A sulfur antisite on the zinc site in zinc-blende ZnS (lowest-energy structure taken separately for each charge) was studied in DFT-HSE06 (remark: not checked against measurements), where its lowest principal value of the force dipole tensor at defect charge q = +1, Fermi level at the top of the valence band (positive when it dilates the crystal) equals 2.3 eV, its second-largest principal value of the elastic dipole tensor Pij at q = +1 with the Fermi level at the valence band edge (positive sign for expansion) equals 9.7 eV and its largest principal elastic dipole component, q = +1, Fermi level referenced to and set at the VBM (positive sign for lattice dilation) equals 10.9 eV. Within DFT-r2SCAN, a substitutional yttrium impurity at the aluminum site paired with a substitutional magnesium impurity at the aluminum site in wurtzite AlN [No. 186] (lowest-energy structure taken separately for each charge) (remark: not checked against measurements) is found to have a lowest principal value of the force dipole tensor at defect charge q = -1, Fermi level at the top of the valence band (positive when it dilates the crystal) of 10.4 eV, a second-largest principal value of the elastic dipole tensor Pij at q = -1 with the Fermi level at the valence band edge (positive sign for expansion) of 29.3 eV and a largest principal elastic dipole component, q = -1, Fermi level referenced to and set at the VBM (positive sign for lattice dilation) of 30.6 eV. A substitutional nitrogen impurity at the oxygen site paired with a substitutional magnesium impurity at the scandium site in cubic Sc2O3 [No. 206] (lowest-energy structure taken separately for each charge) was studied in DD-r²SCAN (remark: the supercell may bias an open shell's anisotropy; not checked against measurements), where its lowest principal value of the force dipole tensor at defect charge q = +2, Fermi level at the top of the valence band (positive when it dilates the crystal) equals 0.4 eV, its second-largest principal value of the elastic dipole tensor Pij at q = +2 with the Fermi level at the valence band edge (positive sign for expansion) equals 7.5 eV and its largest principal elastic dipole component, q = +2, Fermi level referenced to and set at the VBM (positive sign for lattice dilation) equals 9.4 eV. Within DFT-PBEsol, interstitial Co in monoclinic ZrO2 [P21/c] (in the lowest form on its migration path) (remark: a rival form or path lies close; the supercell may bias an open shell's anisotropy; not checked against measurements) is found to have a lowest principal value of the force dipole tensor at defect charge q = +2, Fermi level at the top of the valence band (positive when it dilates the crystal) of 0.3 eV, a second-largest principal value of the elastic dipole tensor Pij at q = +2 with the Fermi level at the valence band edge (positive sign for expansion) of 6.0 eV and a largest principal elastic dipole component, q = +2, Fermi level referenced to and set at the VBM (positive sign for lattice dilation) of 9.7 eV. Within DD-r²SCAN, Pd on Ga's site in zinc-blende GaP [F-43m] (in its lowest form at each charge) (remark: the spin is unsure; not checked against measurements) is found to have a lowest principal value of the force dipole tensor at defect charge q = -1, Fermi level at the top of the valence band (positive when it dilates the crystal) of -3.6 eV, a second-largest principal value of the elastic dipole tensor Pij at q = -1 with the Fermi level at the valence band edge (positive sign for expansion) of -2.8 eV and a largest principal elastic dipole component, q = -1, Fermi level referenced to and set at the VBM (positive sign for lattice dilation) of 4.6 eV. Within DFT-HSE06, tin at a substitutional site paired with gallium at a substitutional site in diamond cubic Si [No. 227] (lowest-energy structure taken separately for each charge) is found to have a lowest principal elastic dipole moment at charge 0 (positive sign: defect expands the lattice) of 3.9 eV, a P2 (q = 0), elastic dipole tensor eigenvalue with P1 ≤ P2 ≤ P3 (positive for expansion) of 11.7 eV and an elastic dipole tensor, max. principal value (q = 0, > 0 for expansion) of 11.7 eV. Within DFT-HSE06, a substitutional hafnium impurity at the aluminum site paired with a substitutional carbon impurity at the aluminum site in alpha-Al2O3 [No. 167] (lowest-energy structure taken separately for each charge) (remark: not checked against measurements) is found to have a lowest principal value of the force dipole tensor at defect charge q = +2, Fermi level at the top of the valence band (positive when it dilates the crystal) of 13.3 eV, a second-largest principal value of the elastic dipole tensor Pij at q = +2 with the Fermi level at the valence band edge (positive sign for expansion) of 13.3 eV and a largest principal elastic dipole component, q = +2, Fermi level referenced to and set at the VBM (positive sign for lattice dilation) of 35.6 eV. Within DD-r²SCAN, a tin vacancy defect paired with a substitutional antimony impurity at the tin site in rutile SnO2 (lowest-energy structure taken separately for each charge) (remark: not checked against measurements) is found to have a lowest principal value of the force dipole tensor at defect charge q = -3, Fermi level at the top of the valence band (positive when it dilates the crystal) of 5.2 eV, a second-largest principal value of the elastic dipole tensor Pij at q = -3 with the Fermi level at the valence band edge (positive sign for expansion) of 7.9 eV and a largest principal elastic dipole component, q = -3, Fermi level referenced to and set at the VBM (positive sign for lattice dilation) of 9.3 eV. Nitrogen in an interstitial position paired with a substitutional tantalum impurity at the hafnium site in monoclinic HfO2 (lowest-energy structure taken separately for each charge) was studied in DFT-HSE06 (remark: the pair may not be bound; the supercell may bias an open shell's anisotropy; not checked against measurements), where its lowest principal value of the force dipole tensor at defect charge q = +3, Fermi level at the top of the valence band (positive when it dilates the crystal) equals -2.8 eV, its second-largest principal value of the elastic dipole tensor Pij at q = +3 with the Fermi level at the valence band edge (positive sign for expansion) equals 6.1 eV and its largest principal elastic dipole component, q = +3, Fermi level referenced to and set at the VBM (positive sign for lattice dilation) equals 8.5 eV. Within DD-r²SCAN, a substitutional sulfur impurity at the arsenic site paired with a substitutional carbon impurity at the arsenic site in zinc-blende GaAs [No. 216] (lowest-energy structure taken separately for each charge) is found to have a lowest principal elastic dipole moment at charge 0 (positive sign: defect expands the lattice) of -14.5 eV, a P2 (q = 0), elastic dipole tensor eigenvalue with P1 ≤ P2 ≤ P3 (positive for expansion) of -14.4 eV and an elastic dipole tensor, max. principal value (q = 0, > 0 for expansion) of -12.5 eV. Within DFT-HSE06, palladium at a substitutional site in diamond-cubic Ge [No. 227] (lowest-energy structure taken separately for each charge) (remark: the spin is unsure) is found to have a lowest principal value of the force dipole tensor at defect charge q = -1, Fermi level at the top of the valence band (positive when it dilates the crystal) of -6.6 eV, a second-largest principal value of the elastic dipole tensor Pij at q = -1 with the Fermi level at the valence band edge (positive sign for expansion) of -1.9 eV and a largest principal elastic dipole component, q = -1, Fermi level referenced to and set at the VBM (positive sign for lattice dilation) of 7.5 eV. Within DFT-r2SCAN, a substitutional boron impurity at the silicon site paired with a substitutional aluminum impurity at the silicon site in sinoite (Si2N2O) (lowest-energy structure taken separately for each charge) (remark: the supercell may bias an open shell's anisotropy; not checked against measurements) is found to have a lowest principal elastic dipole moment at charge 0 (positive sign: defect expands the lattice) of -4.4 eV, a P2 (q = 0), elastic dipole tensor eigenvalue with P1 ≤ P2 ≤ P3 (positive for expansion) of -0.5 eV and an elastic dipole tensor, max. principal value (q = 0, > 0 for expansion) of 0.3 eV. Within DD-r²SCAN, a substitutional scandium impurity at the hafnium site paired with a substitutional magnesium impurity at the hafnium site in HfZrO4 [No. 7] (ordered phase of the alloy, minimum-energy defect configuration at each q) (remark: the pair may not be bound; not checked against measurements) is found to have a lowest principal value of the force dipole tensor at defect charge q = -3, Fermi level at the top of the valence band (positive when it dilates the crystal) of -0.1 eV, a second-largest principal value of the elastic dipole tensor Pij at q = -3 with the Fermi level at the valence band edge (positive sign for expansion) of 9.4 eV and a largest principal elastic dipole component, q = -3, Fermi level referenced to and set at the VBM (positive sign for lattice dilation) of 10.5 eV. Within DD-r²SCAN, a substitutional boron impurity at the silicon site paired with a substitutional aluminum impurity at the silicon site in zircon-type HfSiO4 (lowest-energy structure taken separately for each charge) (remark: not checked against measurements) is found to have a lowest principal elastic dipole moment at charge 0 (positive sign: defect expands the lattice) of -2.6 eV, a P2 (q = 0), elastic dipole tensor eigenvalue with P1 ≤ P2 ≤ P3 (positive for expansion) of 9.0 eV and an elastic dipole tensor, max. principal value (q = 0, > 0 for expansion) of 10.3 eV. Within DD-r²SCAN, an oxygen vacancy defect paired with a substitutional fluorine impurity at the oxygen site in wurtzite BeO (lowest-energy structure taken separately for each charge) (remark: not checked against measurements) is found to have a lowest principal elastic dipole moment at charge 0 (positive sign: defect expands the lattice) of -3.2 eV, a P2 (q = 0), elastic dipole tensor eigenvalue with P1 ≤ P2 ≤ P3 (positive for expansion) of 0.1 eV and an elastic dipole tensor, max. principal value (q = 0, > 0 for expansion) of 10.9 eV. Within DFT-HSE06, interstitial Cr in 4H-SiC [P63mc] (in the lowest form on its migration path) (remark: the supercell may bias an open shell's anisotropy; not checked against measurements) is found to have a lowest principal value of the force dipole tensor at defect charge q = +1, Fermi level at the top of the valence band (positive when it dilates the crystal) of 3.7 eV, a second-largest principal value of the elastic dipole tensor Pij at q = +1 with the Fermi level at the valence band edge (positive sign for expansion) of 15.1 eV and a largest principal elastic dipole component, q = +1, Fermi level referenced to and set at the VBM (positive sign for lattice dilation) of 15.1 eV. Within DFT-r2SCAN, a substitutional zirconium impurity at the lanthanum site paired with a substitutional nitrogen impurity at the oxygen site in A-La2O3 (lowest-energy structure taken separately for each charge) (remark: not checked against measurements) is found to have a lowest principal elastic dipole moment at charge 0 (positive sign: defect expands the lattice) of -4.8 eV, a P2 (q = 0), elastic dipole tensor eigenvalue with P1 ≤ P2 ≤ P3 (positive for expansion) of -4.8 eV and an elastic dipole tensor, max. principal value (q = 0, > 0 for expansion) of -1.5 eV. Within DFT-r2SCAN, a substitutional fluorine impurity at the nitrogen site paired with a substitutional beryllium impurity at the gallium site in wurtzite GaN (lowest-energy structure taken separately for each charge) (remark: not checked against measurements) is found to have a lowest principal value of the force dipole tensor at defect charge q = +1, Fermi level at the top of the valence band (positive when it dilates the crystal) of -6.0 eV, a second-largest principal value of the elastic dipole tensor Pij at q = +1 with the Fermi level at the valence band edge (positive sign for expansion) of -2.2 eV and a largest principal elastic dipole component, q = +1, Fermi level referenced to and set at the VBM (positive sign for lattice dilation) of 3.6 eV. Within DFT-HSE06, Al on Si's site next to Al on Si's site in beta-Si3N4 [P63/m] (in its lowest form at each charge) (remark: not checked against measurements) is found to have a lowest principal elastic dipole moment at charge 0 (positive sign: defect expands the lattice) of 0.0 eV, a P2 (q = 0), elastic dipole tensor eigenvalue with P1 ≤ P2 ≤ P3 (positive for expansion) of 13.7 eV and an elastic dipole tensor, max. principal value (q = 0, > 0 for expansion) of 17.4 eV. An arsenic vacancy defect paired with a substitutional zinc impurity at the gallium site in CuAu-I ordered InGaAs2 [No. 115] (ordered phase of the alloy, minimum-energy defect configuration at each q) was studied in DFT-r2SCAN (remark: not checked against measurements), where its lowest principal elastic dipole moment at charge 0 (positive sign: defect expands the lattice) equals -12.1 eV, its P2 (q = 0), elastic dipole tensor eigenvalue with P1 ≤ P2 ≤ P3 (positive for expansion) equals -3.6 eV and its elastic dipole tensor, max. principal value (q = 0, > 0 for expansion) equals 0.8 eV. F on O's site next to Zn on Ga's site in beta-Ga2O3 [C2/m] (in its lowest form at each charge) was studied in HSEsol (remark: not checked against measurements), where its lowest principal elastic dipole moment at charge 0 (positive sign: defect expands the lattice) equals 2.5 eV, its P2 (q = 0), elastic dipole tensor eigenvalue with P1 ≤ P2 ≤ P3 (positive for expansion) equals 3.6 eV and its elastic dipole tensor, max. principal value (q = 0, > 0 for expansion) equals 4.2 eV. Within DFT-PBEsol, beryllium in an interstitial position in CaF2 [No. 225] (lowest-energy structure on the migration pathway) (remark: a rival form or path lies close; not checked against measurements) is found to have a lowest principal value of the force dipole tensor at defect charge q = +2, Fermi level at the top of the valence band (positive when it dilates the crystal) of 10.0 eV, a second-largest principal value of the elastic dipole tensor Pij at q = +2 with the Fermi level at the valence band edge (positive sign for expansion) of 13.6 eV and a largest principal elastic dipole component, q = +2, Fermi level referenced to and set at the VBM (positive sign for lattice dilation) of 13.6 eV. A substitutional sulfur impurity at the oxygen site paired with a substitutional nitrogen impurity at the oxygen site in low quartz (SiO2) (lowest-energy structure taken separately for each charge) was studied in DFT-HSE06 (remark: not checked against measurements), where its lowest principal value of the force dipole tensor at defect charge q = -1, Fermi level at the top of the valence band (positive when it dilates the crystal) equals 2.0 eV, its second-largest principal value of the elastic dipole tensor Pij at q = -1 with the Fermi level at the valence band edge (positive sign for expansion) equals 3.1 eV and its largest principal elastic dipole component, q = -1, Fermi level referenced to and set at the VBM (positive sign for lattice dilation) equals 9.2 eV. Within DFT-HSE06, a substitutional nitrogen impurity at the oxygen site paired with a substitutional lithium impurity at the magnesium site in MgO [No. 225] (lowest-energy structure taken separately for each charge) (remark: the supercell may bias an open shell's anisotropy; not checked against measurements) is found to have a lowest principal value of the force dipole tensor at defect charge q = -1, Fermi level at the top of the valence band (positive when it dilates the crystal) of 3.2 eV, a second-largest principal value of the elastic dipole tensor Pij at q = -1 with the Fermi level at the valence band edge (positive sign for expansion) of 3.6 eV and a largest principal elastic dipole component, q = -1, Fermi level referenced to and set at the VBM (positive sign for lattice dilation) of 3.6 eV. Within DFT-PBEsol, interstitial C in rhombohedral LaAlO3 [R-3c] (in the lowest form on its migration path) (remark: rough, as the host's stress is far from linear; a rival form or path lies close; not checked against measurements) is found to have a lowest principal value of the force dipole tensor at defect charge q = -2, Fermi level at the top of the valence band (positive when it dilates the crystal) of 11.1 eV, a second-largest principal value of the elastic dipole tensor Pij at q = -2 with the Fermi level at the valence band edge (positive sign for expansion) of 24.8 eV and a largest principal elastic dipole component, q = -2, Fermi level referenced to and set at the VBM (positive sign for lattice dilation) of 30.8 eV. A substitutional molybdenum impurity at the indium site paired with a substitutional carbon impurity at the oxygen site in bixbyite In2O3 (lowest-energy structure taken separately for each charge) was studied in DFT-r2SCAN (remark: not checked against measurements), where its lowest principal value of the force dipole tensor at defect charge q = +1, Fermi level at the top of the valence band (positive when it dilates the crystal) equals -3.3 eV, its second-largest principal value of the elastic dipole tensor Pij at q = +1 with the Fermi level at the valence band edge (positive sign for expansion) equals -1.7 eV and its largest principal elastic dipole component, q = +1, Fermi level referenced to and set at the VBM (positive sign for lattice dilation) equals 0.4 eV. Within DFT-r2SCAN, a tantalum vacancy paired with vanadium at a substitutional site in bcc Ta (lowest-energy structure on the migration pathway) (remark: a rival form or path lies close; the same calculation in PBEsol missed its lab check) is found to have a minimum principal component of the elastic dipole tensor (positive = expansive) of -15.1 eV, a median of the three elastic dipole tensor eigenvalues (positive when the crystal tends to expand) of -15.1 eV and a largest eigenvalue of the defect force-dipole tensor (positive when the defect expands the lattice) of -14.6 eV. Phosphorus at a substitutional site in fcc Au was studied in RPBE (remark: the same calculation in PBEsol missed its lab check), where its minimum principal component of the elastic dipole tensor (positive = expansive) equals 0.6 eV, its median of the three elastic dipole tensor eigenvalues (positive when the crystal tends to expand) equals 0.6 eV and its largest eigenvalue of the defect force-dipole tensor (positive when the defect expands the lattice) equals 0.9 eV. Sulfur at a substitutional site paired with magnesium at a substitutional site in diamond (C) (lowest-energy structure taken separately for each charge) was studied in DD-r²SCAN, where its lowest principal value of the force dipole tensor at defect charge q = +1, Fermi level at the top of the valence band (positive when it dilates the crystal) equals 16.5 eV, its second-largest principal value of the elastic dipole tensor Pij at q = +1 with the Fermi level at the valence band edge (positive sign for expansion) equals 59.4 eV and its largest principal elastic dipole component, q = +1, Fermi level referenced to and set at the VBM (positive sign for lattice dilation) equals 59.4 eV. Within DFT-HSE06, aluminum in an interstitial position in α-quartz GeO2 (lowest-energy structure on the migration pathway) (remark: a rival form or path lies close; not checked against measurements) is found to have a lowest principal value of the force dipole tensor at defect charge q = +3, Fermi level at the top of the valence band (positive when it dilates the crystal) of -2.1 eV, a second-largest principal value of the elastic dipole tensor Pij at q = +3 with the Fermi level at the valence band edge (positive sign for expansion) of -0.5 eV and a largest principal elastic dipole component, q = +3, Fermi level referenced to and set at the VBM (positive sign for lattice dilation) of 1.4 eV. Hafnium in an interstitial position in anatase TiO2 (lowest-energy structure on the migration pathway) was studied in DFT-r2SCAN (remark: not checked against measurements), where its lowest principal value of the force dipole tensor at defect charge q = +4, Fermi level at the top of the valence band (positive when it dilates the crystal) equals 26.1 eV, its second-largest principal value of the elastic dipole tensor Pij at q = +4 with the Fermi level at the valence band edge (positive sign for expansion) equals 36.3 eV and its largest principal elastic dipole component, q = +4, Fermi level referenced to and set at the VBM (positive sign for lattice dilation) equals 38.4 eV. Within DD-r²SCAN, an yttrium vacancy defect paired with a substitutional aluminum impurity at the yttrium site in cubic Y2O3 (lowest-energy structure taken separately for each charge) (remark: not checked against measurements) is found to have a lowest principal value of the force dipole tensor at defect charge q = -3, Fermi level at the top of the valence band (positive when it dilates the crystal) of -7.3 eV, a second-largest principal value of the elastic dipole tensor Pij at q = -3 with the Fermi level at the valence band edge (positive sign for expansion) of 4.0 eV and a largest principal elastic dipole component, q = -3, Fermi level referenced to and set at the VBM (positive sign for lattice dilation) of 16.7 eV.